Task: estimate the r²SCAN+rVV10 with HSE06 band edges result for Cu₃Al(100) (Pmmn)/MgF₂(100) (P4₂/mnm) (remark: this method failed a lab check: a barrier's change between two metals on one substrate).
Answer: barrier height ΦBn 2.82 eV and barrier height ΦBp 6.81 eV

Q: What does r²SCAN with HSE06 band edges give for In deposited on Ge(110)?
A: The barrier height ΦBn is 0.702 eV and the barrier height ΦBp is -0.0498 eV.
Measurements on In on Ge find a Schottky barrier for electrons of 0.64 eV (300 K, n-type, highest reported value).

Task: estimate the r²SCAN with HSE06 band edges result for Y₃Si₅ deposited on BeTe(110) (remark: this method failed a lab check: a barrier's change between two contacts on one III–V crystal; this method failed a lab check: a barrier's change between two nitrides or other such compounds on Si or Ge).
Answer: barrier height ΦBn 1.86 eV and barrier height ΦBp 0.549 eV

Q: What does r²SCAN+rVV10 with HSE06 band edges give for Mo(110) on Nb2O5(110) (B-type pentoxide structure)?
A: The barrier height ΦBn is 0.405 eV.

Task: estimate the r²SCAN with HSE06 band edges result for BaSi₆ deposited on SiGe(110).
Answer: barrier height ΦBn 0.599 eV and barrier height ΦBp 0.436 eV

Task: estimate the r²SCAN+rVV10 with HSE06 band edges result for RuAl(111) (Pm3̄m)/KI(100) (Fm3̄m), lattice match 2 (remark: this method failed a lab check: a barrier's change between two metals on one substrate).
Answer: barrier height ΦBn 1.29 eV and barrier height ΦBp 3.42 eV

Q: What does r²SCAN+rVV10 with HSE06 band edges give for TiW(100) (Fd3̄m) [bcc (100)]/ZnSb₂O₆(100) (P4₂/mnm) (remark: this method failed a lab check: a barrier's change between two metals on one substrate)?
A: The barrier height ΦBn is -0.394 eV and the barrier height ΦBp is 3.21 eV.

Task: estimate the r²SCAN+rVV10 with HSE06 band edges result for Im-3m Mo(110) on I41/amd HfSiO4(101), fit 2 (remark: this method failed a lab check: a barrier's change between two metals on one substrate).
Answer: barrier height ΦBn 3.10 eV and barrier height ΦBp 4.19 eV

Q: What does r²SCAN+rVV10 with HSE06 band edges give for Fm-3m LaTe(100) on Fm-3m MgO(100), fit 2 (remark: this method failed a lab check: a barrier's change between two metals on one substrate)?
A: The barrier height ΦBn is 3.04 eV and the barrier height ΦBp is 3.66 eV.

Task: estimate the r²SCAN+rVV10 with HSE06 band edges result for Ni(111) on WO3(−101) (monoclinic tungsten trioxide structure).
Answer: barrier height ΦBn 0.0141 eV

Q: What does r²SCAN+rVV10 with HSE06 band edges give for P63/mmc Cd(0001) on Fm-3m Be2C(111), fit 2 (remark: this method failed a lab check: a barrier's change between two metals on one substrate)?
A: The barrier height ΦBn is 1.29 eV and the barrier height ΦBp is 0.621 eV.

Task: estimate the r²SCAN+rVV10 with HSE06 band edges result for R-3m Pt3Te4(0001) on Fm-3m KH(100) (remark: this method failed a lab check: a barrier's change between two metals on one substrate).
Answer: barrier height ΦBn 3.71 eV and barrier height ΦBp 0.793 eV